formula	symmetry	system	theory	shortest Li–O bond length at the defect [Å]
monoclinic ZrO2	P21/c	Li on Zr's site, charge -3, C1 symmetry	RPBE at r2SCAN's lattice	1.960